* In-Ga-Zn oxide (amorphous, 2:1:1 metal atomic ratio), O atom (bonded to 2 In and 2 Zn; 3.79 Å from the defect) at interstitial H (charge -1; as H on metal; nearest metals In at 1.8 Å, Zn at 1.9 Å, Zn at 1.9 Å, Zn at 2.3 Å and Ga at 3.2 Å): LAK on r2SCAN geometries (remark: such values missed their lab check; a learned potential made the glass; usually not the lowest form at this charge) oxygen-17 quadrupolar coupling C_Q 1.62 MHz
* amorphous In-Zn-O with In:Zn = 2:1, In atom (bonded to 5 O; 3.87 Å from the defect) at an O vacancy holding one H (charge -1; as H on metal; the missing O was bonded to 3 In and 1 Zn; nearest metals In at 1.8 Å, In at 2.0 Å, Zn at 2.1 Å, In at 3.2 Å and In at 3.4 Å): DFT (r2SCAN) (remark: not checked against measurements; a learned potential made the glass; it may ionize in a larger cell; metals trap two of the electrons, and in HSE06 such forms are almost never as stable as charge +1; includes a lasting rearrangement of the glass; without the cell's charged background, about 0.2 eV higher per unit of positive charge; with the core hole its sign may differ) initial-state In 1s core-level binding energy shift relative to the In average in the defect-free film 0.31 eV, initial-state ΔBE(In 1s) vs. the same atom without the defect 0.18 eV
* slab model of the orthorhombic Pca21 Hf₀.₅Zr₀.₅O₂ (011) surface (free-standing, 8 cation layers), polar axis c, Hf and Zr in alternate planes, with 2 × (F⁻ added on the positive face and O replaced by F on the negative face) per 37 Å² cell, faces named by its polarization as cut: one-shot HSE06 on r2SCAN+rVV10 orbitals and geometries (remark: not checked against measurements; the film left that phase as it relaxed, and what it became depends on the search; rough, as the bare film leaves this phase) reaction energy per pair of surface charges added to the bare film, consuming HF and releasing H₂O (negative = favorable) -1.417 eV
* NH₂/NH-terminated β-Si₃N₄(0001) (6.0 NH₂ nm⁻², 6.0 NH nm⁻²), band of the N-H stretch of hydrogen-bonded NH bonded to two Si (the lower in wavenumber of 2 such; one mode per cell) at the reacting site after the step N-H* + SiH2I2 → N-SiH2I* + HI, A_cell = 1.5 nm²: DFT (PBEsol) (remark: not checked against measurements; the product may have lower forms; rough, from few k-points) in-plane IR intensity per cell (x + y) 1900 km/mol